According to HISS, CsCl₃ (R3̄m, no. 166) has an atomic volume of 33 Å³/atom.
According to DFT (PBEsol), Al₂InScN₄ (R3̄m, no. 166) (7.5 GPa) has an atomic volume of 10 Å³/atom.
At the PET-OMat-S (machine-learned potential) level, Al₄GaN₂P₃ (I4̄m2, no. 119) (under biaxial strain of +0.8% in the (001) plane) shows an atomic volume of 16 Å³/atom.
At the optB86b-vdW level, TaHfCSb (P6̄m2, no. 187) shows an atomic volume of 16 Å³/atom.